Calculated properties

Crystal  Case  Method  Remark  Pseudocubic short-axis length [Å]  Median of the three pseudocubic lattice parameters [Å]  Longest pseudocubic lattice parameter [Å]
Mg-doped tetragonal (P42/nmc) HfO₂ with Mg on 3.12% of cation sites and compensating vacancies on 1.56% of O sites  lattice-matched to the polar phase's (111) plane under 0% biaxial strain, own minimum-energy orientation, cation disorder from a single Hf₃₁MgO₆₃ SQS  DFT (LDA)  not checked against measurements; the tetragonal cell is distorted, and is tetragonal only on average  5.001  5.044  5.095
Ca/Nb-codoped Hf₀.₅Zr₀.₅O₂ in the antipolar Pbca phase, 6.25 cation% Ca and 12.5 cation% Nb  zero pressure, one Hf₁₃Zr₁₃Nb₄Ca₂O₆₄ SQS  DFT (r2SCAN)  not checked against measurements  5.021  5.086  5.250
antipolar orthorhombic Pbca ZrO₂ with an aluminum cation fraction of 6.25% and a compensating oxygen-vacancy concentration of 1.56% of O sites  lattice-matched to the polar phase's (111) plane under +1% biaxial strain, own minimum-energy orientation, cation disorder from a single Zr₃₀Al₂O₆₃ SQS  r2SCAN+rVV10  not checked against measurements  5.067  5.093  5.258
antipolar orthorhombic (Pbca) Hf0.5Zr0.5O2 with N on 9.38% of the anion sites and compensating vacancies on 4.69% of the O sites  stress-free, one quasi-random Hf16Zr16O55N6 cell  DFT-PBEsol  not checked against measurements  5.038  5.112  5.180
Sm-doped tetragonal (P42/nmc) Hf₀.₅Zr₀.₅O₂ with Sm on 6.25% of cation sites and compensating vacancies on 1.56% of O sites  zero pressure, one Hf₁₅Zr₁₅Sm₂O₆₃ SQS  r2SCAN+rVV10  not checked against measurements; the tetragonal cell is distorted, and is tetragonal only on average  5.106  5.106  5.180
monoclinic (P21/c) HfO2 with Gd on 6.25% of the cation sites and compensating vacancies on 1.56% of the O sites  clamped to the polar phase's (111) plane at -2% biaxial strain, in its own lowest orientation, one quasi-random Hf30Gd2O63 cell  DFT-PBEsol  not checked against measurements; the monoclinic phase is strongly distorted  5.067  5.141  5.320
Cd-doped tetragonal (P42/nmc) Hf₀.₅Zr₀.₅O₂ with Cd on 6.25% of cation sites and compensating vacancies on 3.12% of O sites  zero pressure, one Hf₁₅Zr₁₅Cd₂O₆₂ SQS  r2SCAN+rVV10  not checked against measurements; the tetragonal cell is distorted, and is tetragonal only on average  5.100  5.101  5.150
La,Si-codoped m-HfO₂ (P21/c), 6.25% La and 3.12% Si per cation site, compensating V_O on 1.56% of O sites  zero pressure, one Hf₂₉La₂SiO₆₃ SQS  DFT-PBEsol  not checked against measurements  5.150  5.201  5.313
O-deficient Ge-doped monoclinic Hf₀.₅Zr₀.₅O₂ (P21/c), 3.12% of cations replaced by Ge and 3.12% of O sites vacant without charge compensation  zero pressure, one Zr₁₆Hf₁₅GeO₆₂ SQS  DFT (r2SCAN)  not checked against measurements  5.136  5.190  5.329
antipolar orthorhombic HfO₂ (space group Pbca) in which lanthanum substitutes for 12.5% of the cations and fluorine for 6.25% of the anions  zero pressure, one Hf₂₈La₄O₆₀F₄ SQS  r2SCAN+rVV10  not checked against measurements  5.091  5.152  5.284
antipolar Pbca phase of ZrO₂ with 6.25% Si substitution on the cation sublattice  zero pressure, one Zr₃₀Si₂O₆₄ SQS  DFT (r2SCAN)  not checked against measurements  5.029  5.095  5.226
monoclinic (P21/c) Hf0.5Zr0.5O2 with Ca on 9.38% of the cation sites and compensating vacancies on 4.69% of the O sites  stress-free, one quasi-random Zr15Hf14Ca3O61 cell  DFT-PBEsol  not checked against measurements  5.155  5.182  5.307
polar orthorhombic (Pca21) HfO2 with Ba on 3.12% of the cation sites and compensating vacancies on 1.56% of the O sites  clamped to the polar phase's (001) plane at -1% biaxial strain, in its own lowest orientation, one quasi-random Hf31BaO63 cell  DFT-PBEsol  not checked against measurements  4.970  5.102  5.196
Al-doped tetragonal (P42/nmc) HfO₂ with Al on 6.25% of cation sites and compensating vacancies on 1.56% of O sites  lattice-matched to the polar phase's (001) plane under 0% biaxial strain, own minimum-energy orientation, cation disorder from a single Hf₃₀Al₂O₆₃ SQS  DFT (LDA)  not checked against measurements; the tetragonal cell is distorted, and is tetragonal only on average  4.959  5.008  5.167
P42/nmc Hf₀.₅Zr₀.₅O₂ containing 3.12 cation% La, 3.12 cation% Y and compensating vacancies on 1.56% of O sites  zero pressure, one Hf₁₅Zr₁₅LaYO₆₃ SQS  DFT (r2SCAN)  not checked against measurements; the tetragonal cell is distorted, and is tetragonal only on average  5.109  5.117  5.231
Al,Y-codoped m-HfO₂ (P21/c), 6.25% Al and 6.25% Y per cation site, compensating V_O on 3.12% of O sites  zero pressure, one Hf₂₈Al₂Y₂O₆₂ SQS  DFT (LDA)  not checked against measurements  5.080  5.125  5.217
P42/nmc tetragonal ZrO₂:(Y,F), Y on 3.12% of cation sites, F on 1.56% of anion sites  zero pressure, one Zr₃₁YO₆₃F SQS  hybrid DFT (HSE06)  not checked against measurements  5.085  5.085  5.210
monoclinic P21/c Hf₀.₂₅Zr₀.₇₅O₂ with 3.12% cation-site Sr doping and 1.56% of O sites vacant for charge compensation  zero pressure, one Zr₂₄Hf₇SrO₆₃ SQS  DFT (r2SCAN)  not checked against measurements  5.154  5.230  5.331
monoclinic (P21/c) ZrO2 with Ge on 6.25% of the cation sites and uncompensated vacancies on 1.56% of the O sites  stress-free, one quasi-random Zr30Ge2O63 cell  DFT (r2SCAN)  not checked against measurements  5.144  5.205  5.347
polar orthorhombic (Pca21) Hf0.5Zr0.5O2 with Ca on 3.12% of the cation sites and compensating vacancies on 1.56% of the O sites  clamped to the polar phase's (001) plane at 0% biaxial strain, in its own lowest orientation, one quasi-random Zr16Hf15CaO63 cell  r2SCAN+rVV10  not checked against measurements  5.045  5.084  5.253
monoclinic P21/c Hf₀.₅Zr₀.₅O₂ with 6.25% cation-site Sc doping and 1.56% of O sites vacant for charge compensation  lattice-matched to the polar phase's (111) plane under +3% biaxial strain, own minimum-energy orientation, cation disorder from a single Hf₁₅Zr₁₅Sc₂O₆₃ SQS  DFT (LDA)  not checked against measurements  4.930  5.090  5.292
antipolar Pbca phase of HfO₂ with 3.12% Te substitution on the cation sublattice  zero pressure, one Hf₃₁TeO₆₄ SQS  DFT (LDA)  not checked against measurements  4.958  5.011  5.184
tetragonal (P42/nmc) Hf0.5Zr0.5O2 with Y on 18.8% of the cation sites and compensating vacancies on 4.69% of the O sites  stress-free, one quasi-random Hf13Zr13Y6O61 cell  DFT-PBEsol  the tetragonal cell is distorted, and is tetragonal only on average; nearer to cubic than to tetragonal  5.116  5.125  5.125
polar orthorhombic (Pca21) ZrO₂ with Sc on 6.25% of the cation sites and compensating vacancies on 1.56% of the O sites  lattice-matched to the polar phase's (001) plane under +3% biaxial strain, own minimum-energy orientation, cation disorder from a single Zr₃₀Sc₂O₆₃ SQS  DFT (LDA)  not checked against measurements  4.912  5.166  5.357
cerium-doped tetragonal-phase ZrO₂ (P42/nmc), doping level 25% of cation sites  zero pressure, one Zr₂₄Ce₈O₆₄ SQS  hybrid DFT (HSE06)  not checked against measurements  5.159  5.166  5.272
tetragonal (P42/nmc) ZrO₂ doped with Sn on 3.12% of the cation sites, plus uncompensated vacancies on 3.12% of the O sites  zero pressure, one Zr₃₁SnO₆₂ SQS  hybrid DFT (HSE06)  not checked against measurements  5.079  5.079  5.205
tetragonal (P42/nmc) HfO2 with Al on 6.25% of the cation sites, Ce on 3.12% of the cation sites and compensating vacancies on 1.56% of the O sites  stress-free, one quasi-random Hf29Al2CeO63 cell  DFT (LDA)  not checked against measurements; the tetragonal cell is distorted, and is tetragonal only on average  5.009  5.028  5.117
Lu-doped tetragonal (P42/nmc) ZrO₂ with Lu on 6.25% of cation sites and compensating vacancies on 1.56% of O sites  lattice-matched to the polar phase's (111) plane under +2% biaxial strain, own minimum-energy orientation, cation disorder from a single Zr₃₀Lu₂O₆₃ SQS  DFT (LDA)  not checked against measurements  5.074  5.085  5.160
Y,Gd-codoped m-HfO₂ (P21/c), 3.12% Y and 3.12% Gd per cation site, compensating V_O on 1.56% of O sites  zero pressure, one Hf₃₀YGdO₆₃ SQS  DFT (r2SCAN)  not checked against measurements  5.135  5.203  5.310
Sc/Ta-codoped ZrO₂ in the antipolar Pbca phase, 12.5 cation% Sc and 12.5 cation% Ta  zero pressure, one Zr₂₄Sc₄Ta₄O₆₄ SQS  DFT-PBEsol  not checked against measurements  4.990  5.047  5.218
Pca2₁ ZrO₂  in-plane lattice fixed to the polar phase's (111) plane at +2% biaxial strain, most stable orientation of this phase  r2SCAN+rVV10  not checked against measurements  5.101  5.115  5.321
non-polar Pbcn phase of HfO₂ with 12.5% of the cations replaced by In and 12.5% by Ta  zero pressure, one Hf₂₄In₄Ta₄O₆₄ SQS  DFT (LDA)  not checked against measurements  4.862  5.148  5.660